Simulation summary

1. Y5ScN6 (space group C2/m), Cr on Y's site: the study of a defect in HSE06 (with r²SCAN's lattice and size correction) depth of the defect donor level from the conduction band edge (HSE06 hybrid functional) 0.90 eV, HSE06 depth of the defect's deepest level from the nearer band edge 0.17 eV
2. ceria (CeO2) (space group Fm-3m), La on Ce's site: the study of a defect in HSE06 (with r²SCAN's lattice and size correction) depth of the defect donor level from the conduction band edge (HSE06 hybrid functional) 2.56 eV, HSE06 defect acceptor level above the VBM 0.95 eV, HSE06 depth of the defect's deepest level from the nearer band edge 0.95 eV
3. Ge₄SeS₃ (space group P1̄), point defect Al(Ge): the study of a defect in HSE06 (with r²SCAN+rVV10's lattice and size correction) depth of the defect donor level from the conduction band edge (HSE06 hybrid functional) 0.79 eV, HSE06 defect acceptor level above the VBM 0.85 eV, HSE06 depth of the defect's deepest level from the nearer band edge 0.79 eV
4. YTa₃N₆ (space group P2₁/m), point defect W(Y): a hydrogen-like model (on r²SCAN's band mass) (remark: a hydrogen-like estimate) depth of the defect donor level from the conduction band edge (HSE06 hybrid functional) 0.00 eV, HSE06 depth of the defect's deepest level from the nearer band edge 0.01 eV
5. Ga₃AlN₄ (space group Pm), point defect Os(Ga): the study of a defect in HSE06 (with r²SCAN's lattice and size correction) depth of the defect donor level from the conduction band edge (HSE06 hybrid functional) 0.80 eV, HSE06 defect acceptor level above the VBM 3.31 eV, HSE06 depth of the defect's deepest level from the nearer band edge 1.03 eV
6. Sc₃GaO₆ (space group R3̄), point defect V(O): the study of a defect in HSE06 (on r²SCAN's structures) depth of the defect donor level from the conduction band edge (HSE06 hybrid functional) 2.57 eV, HSE06 defect acceptor level above the VBM 5.47 eV, HSE06 depth of the defect's deepest level from the nearer band edge 2.73 eV
7. CsPrSe₂ (space group R3̄m), point defect Gaᵢ: the study of a defect in HSE06 (with r²SCAN+rVV10's lattice and size correction) (remark: 4f levels left out) depth of the defect donor level from the conduction band edge (HSE06 hybrid functional) 0.29 eV, HSE06 depth of the defect's deepest level from the nearer band edge 1.23 eV
8. Ca₂WO₅ (space group P2₁/c), point defect W(Ca): the study of a defect in HSE06 (in r²SCAN's lattice) depth of the defect donor level from the conduction band edge (HSE06 hybrid functional) 0.79 eV, HSE06 defect acceptor level above the VBM 3.60 eV, HSE06 depth of the defect's deepest level from the nearer band edge 1.10 eV
9. Ba₂Ti₃O₈ (space group C2/m), point defect Te(Ti): the study of a defect in HSE06 (with r²SCAN's lattice and size correction) depth of the defect donor level from the conduction band edge (HSE06 hybrid functional) 1.60 eV, HSE06 depth of the defect's deepest level from the nearer band edge 1.60 eV
10. β-Ga2O3 (space group C2/m), Si on Ga's site: a hydrogen-like model (on r²SCAN's band mass) (remark: a hydrogen-like estimate) depth of the defect donor level from the conduction band edge (HSE06 hybrid functional) 0.03 eV, HSE06 depth of the defect's deepest level from the nearer band edge 0.03 eV
11. BaGa₄O₇ (space group C2/c), point defect Cr(Ga): the study of a defect in HSE06 (with r²SCAN's lattice and size correction) depth of the defect donor level from the conduction band edge (HSE06 hybrid functional) 1.74 eV, HSE06 defect acceptor level above the VBM 4.20 eV, HSE06 depth of the defect's deepest level from the nearer band edge 1.74 eV
12. SbAsSe₃ (space group Pnma), point defect Mo(As): the study of a defect in HSE06 (with r²SCAN+rVV10's lattice and size correction) depth of the defect donor level from the conduction band edge (HSE06 hybrid functional) 0.72 eV, HSE06 depth of the defect's deepest level from the nearer band edge 0.27 eV
13. In₂TeSe (space group P6̄m2), point defect In(Se): the study of a defect in HSE06 (with r²SCAN+rVV10's lattice and size correction) depth of the defect donor level from the conduction band edge (HSE06 hybrid functional) 0.56 eV, HSE06 defect acceptor level above the VBM 0.37 eV, HSE06 depth of the defect's deepest level from the nearer band edge 0.32 eV
14. skippenite (Bi₂TeSe₂) (space group R3̄m), point defect Te(Bi): the study of a defect in HSE06 (with r²SCAN+rVV10's lattice and size correction) depth of the defect donor level from the conduction band edge (HSE06 hybrid functional) 0.33 eV, HSE06 defect acceptor level above the VBM 0.84 eV, HSE06 depth of the defect's deepest level from the nearer band edge 0.33 eV
15. MgHgTe2 (space group R3m), As on Te's site: the study of a defect in HSE06 (with r²SCAN+rVV10's lattice and size correction) depth of the defect donor level from the conduction band edge (HSE06 hybrid functional) 0.86 eV, HSE06 defect acceptor level above the VBM 0.17 eV, HSE06 depth of the defect's deepest level from the nearer band edge 0.17 eV
16. In₆WO₁₂ (space group R3̄), point defect Clᵢ: the study of a defect in HSE06 (with r²SCAN's lattice and size correction) depth of the defect donor level from the conduction band edge (HSE06 hybrid functional) 2.10 eV, HSE06 defect acceptor level above the VBM 1.66 eV, HSE06 depth of the defect's deepest level from the nearer band edge 1.66 eV
17. InF (space group Pbcm), point defect Fᵢ: the study of a defect in HSE06 (in r²SCAN+rVV10's lattice) depth of the defect donor level from the conduction band edge (HSE06 hybrid functional) 0.57 eV, HSE06 defect acceptor level above the VBM 0.33 eV, HSE06 depth of the defect's deepest level from the nearer band edge 0.33 eV
18. Ca₃Ti₂O₇ (space group Cmc2₁), point defect Al(Ca): the study of a defect in HSE06 (in r²SCAN's lattice) depth of the defect donor level from the conduction band edge (HSE06 hybrid functional) 0.06 eV, HSE06 depth of the defect's deepest level from the nearer band edge 0.06 eV
19. Ge₃F₈ (space group P2₁/c), point defect Te(Ge): the study of a defect in HSE06 (with r²SCAN+rVV10's lattice and size correction) depth of the defect donor level from the conduction band edge (HSE06 hybrid functional) 4.53 eV, HSE06 depth of the defect's deepest level from the nearer band edge 1.40 eV
20. Hf₇ZrO₁₆ (space group P1̄), point defect Se(Zr): the study of a defect in HSE06 (with r²SCAN's lattice and size correction) depth of the defect donor level from the conduction band edge (HSE06 hybrid functional) 4.68 eV, HSE06 defect acceptor level above the VBM 3.78 eV, HSE06 depth of the defect's deepest level from the nearer band edge 1.84 eV
21. LaAl3O6 (space group C2/c), Ti on Al's site: the study of a defect in HSE06 (with r²SCAN's lattice and size correction) depth of the defect donor level from the conduction band edge (HSE06 hybrid functional) 1.77 eV, HSE06 defect acceptor level above the VBM 5.48 eV, HSE06 depth of the defect's deepest level from the nearer band edge 1.77 eV
22. SrAl₂S₄ (space group Fddd), point defect Sc(Sr): the study of a defect in HSE06 (with r²SCAN's lattice and size correction) depth of the defect donor level from the conduction band edge (HSE06 hybrid functional) 2.12 eV, HSE06 defect acceptor level above the VBM 4.51 eV, HSE06 depth of the defect's deepest level from the nearer band edge 2.12 eV
23. ZnMo₂O₇ (space group P2₁), point defect Ti(Zn): the study of a defect in HSE06 (with r²SCAN's lattice and size correction) depth of the defect donor level from the conduction band edge (HSE06 hybrid functional) 1.42 eV, HSE06 defect acceptor level above the VBM 4.42 eV, HSE06 depth of the defect's deepest level from the nearer band edge 2.05 eV
24. LuBiO₄ (space group P2/c), point defect Rh(Lu): the study of a defect in HSE06 (on r²SCAN's structures) depth of the defect donor level from the conduction band edge (HSE06 hybrid functional) 0.70 eV, HSE06 depth of the defect's deepest level from the nearer band edge 0.70 eV
25. TlAgPbAs2S5 (space group P-1), Pd on As's site: the study of a defect in HSE06 (with r²SCAN+rVV10's lattice and size correction) depth of the defect donor level from the conduction band edge (HSE06 hybrid functional) 1.93 eV, HSE06 defect acceptor level above the VBM 0.63 eV, HSE06 depth of the defect's deepest level from the nearer band edge 0.63 eV
26. PdGe₆₄ (space group R3̄m), point defect Hᵢ: a hydrogen-like model (on r²SCAN's band mass) (remark: a hydrogen-like estimate) depth of the defect donor level from the conduction band edge (HSE06 hybrid functional) 0.00 eV, HSE06 depth of the defect's deepest level from the nearer band edge 0.00 eV
27. ZnIn₂SnP₄ (space group I4̄2m), point defect S(P): a hydrogen-like model (on r²SCAN's band mass) (remark: a hydrogen-like estimate) depth of the defect donor level from the conduction band edge (HSE06 hybrid functional) 0.01 eV, HSE06 depth of the defect's deepest level from the nearer band edge 0.01 eV
28. SrSn2O3 (space group Pcca), Y on Sn's site: the study of a defect in HSE06 (with r²SCAN+rVV10's lattice and size correction) depth of the defect donor level from the conduction band edge (HSE06 hybrid functional) 0.51 eV, HSE06 defect acceptor level above the VBM 2.71 eV, HSE06 depth of the defect's deepest level from the nearer band edge 0.51 eV
29. Mg₂InSbN₄ (space group Pmn2₁), point defect Bi(Mg): a hydrogen-like model (on r²SCAN's band mass) (remark: a hydrogen-like estimate) depth of the defect donor level from the conduction band edge (HSE06 hybrid functional) 0.03 eV
30. Na₃ErV₂O₈ (space group P2₁/c), point defect Zn(Na): the study of a defect in HSE06 (with r²SCAN's lattice and size correction) (remark: 4f levels left out) depth of the defect donor level from the conduction band edge (HSE06 hybrid functional) 1.31 eV, HSE06 defect acceptor level above the VBM 4.09 eV, HSE06 depth of the defect's deepest level from the nearer band edge 1.31 eV
31. Cd₂Ge₂As₃P (space group C2), point defect Lu(Cd): a hydrogen-like model (on r²SCAN+rVV10's band mass) (remark: a hydrogen-like estimate) depth of the defect donor level from the conduction band edge (HSE06 hybrid functional) 0.00 eV, HSE06 depth of the defect's deepest level from the nearer band edge 0.00 eV
32. Mg₂HgTe₃ (space group Cc), point defect Pᵢ: the study of a defect in HSE06 (with r²SCAN+rVV10's lattice and size correction) depth of the defect donor level from the conduction band edge (HSE06 hybrid functional) 1.11 eV, HSE06 defect acceptor level above the VBM 1.11 eV, HSE06 depth of the defect's deepest level from the nearer band edge 0.97 eV